* a-Si:H (24 at.% H, density 2.329 g/cm³): r²SCAN+rVV10 (remark: a learned potential made the glass) Young's modulus (Y) 101 GPa, average distance between bonded atoms 2.322 angstrom, formation energy 0.254 eV per atom, pressure P 5.6 GPa
* a-B–C–N (30 at.% B, 61 at.% C and 9 at.% N, density 3.259 g/cm³): r²SCAN+rVV10 (remark: a learned potential made the glass) Young's modulus (Y) 686 GPa, mean coordination number ⟨r⟩ 4.02, average distance between bonded atoms 1.557 angstrom, formation energy 0.371 eV per atom, pressure P 32 GPa
* a-SiBCN (atomic ratio Si:B:C:N = 34:9:28:29, density 2.743 g/cm³): r²SCAN+rVV10 (remark: a learned potential made the glass) Young's modulus (Y) 253 GPa, mean coordination number ⟨r⟩ 3.54, average distance between bonded atoms 1.755 angstrom, formation energy -0.339 eV per atom, pressure P -4.5 GPa
* amorphous C62H38 at 1.595 g/cm³: r²SCAN+rVV10 (remark: a learned potential made the glass) Young's modulus (Y) 64.7 GPa, mean coordination number ⟨r⟩ 3.22, average distance between bonded atoms 1.433 angstrom, formation energy 0.141 eV per atom, pressure P 1.5 GPa
* a-SiCN (atomic ratio Si:C:N = 40:5:55, density 2.630 g/cm³): r²SCAN+rVV10 (remark: a learned potential made the glass) Young's modulus (Y) 206 GPa, mean coordination number ⟨r⟩ 3.34, average distance between bonded atoms 1.751 angstrom, formation energy -0.824 eV per atom, pressure P -7.5 GPa
* a-Si0.375C0.278N0.347:H (28 at.% H, density 2.561 g/cm³): r²SCAN+rVV10 (remark: a learned potential made the glass) Young's modulus (Y) 196 GPa, mean coordination number ⟨r⟩ 3.61, average distance between bonded atoms 1.764 angstrom, formation energy -0.437 eV per atom, pressure P 2.2 GPa
* amorphous Si56N37H7 at 2.312 g/cm³: r²SCAN+rVV10 (remark: a learned potential made the glass) Young's modulus (Y) 130 GPa, average distance between bonded atoms 1.957 angstrom, formation energy -0.532 eV per atom, pressure P -4.1 GPa
* a-SiC4 (density 3.101 g/cm³): r²SCAN+rVV10 (remark: a learned potential made the glass) Young's modulus (Y) 427 GPa, mean coordination number ⟨r⟩ 3.76, average distance between bonded atoms 1.680 angstrom, formation energy 0.595 eV per atom, pressure P 11 GPa